DFT results

At the GGA-PBEsol level, monoclinic Al6NbTi [#12] shows a density of states within about 0.4 eV of the Fermi level of 0.319 states/eV per atom.
According to GGA-PBEsol, neutral Ru_i in hexagonal RuZr2C [#194] (32-atom host supercell) has a density of states within about 0.4 eV of the Fermi level of 0.630 states/eV per atom.
According to r²SCAN, neutral Vac_O (next to 6 Mg) in cubic CuMg3O4 [#221] (32-atom host supercell) has a density of states within about 0.4 eV of the Fermi level of 0.261 states/eV per atom.
According to rev-vdW-DF2, P_S (next to 3 Hf) in hexagonal HfWS4 [#187] (6.25% P substitution) (remark: doubtful) has a density of states within about 0.4 eV of the Fermi level of 0.213 states/eV per atom.
At the GGA-PBEsol level, WFeCo2P2 [Pmn21] shows a density of states within about 0.4 eV of the Fermi level of 0.770 states/eV per atom, a spin polarisation near the Fermi level of -7.84 % and a largest spin moment on one atom of 1.727 μB.
According to GGA-PBEsol, monoclinic TaTiO4 [#14] has a density of states within about 0.4 eV of the Fermi level of 0.482 states/eV per atom, a spin polarisation near the Fermi level of 53.20 % and a largest spin moment on one atom of 0.607 μB.
At the r²SCAN level, a neutral Zr-on-Sn antisite in Zr6AlSn [Pm-3] (32-atom cell) shows a density of states within about 0.4 eV of the Fermi level of 1.087 states/eV per atom.
According to GGA-PBE, neutral N_C in orthorhombic TiHf2CN2 [#44] (30-atom host supercell) has a density of states within about 0.4 eV of the Fermi level of 0.323 states/eV per atom.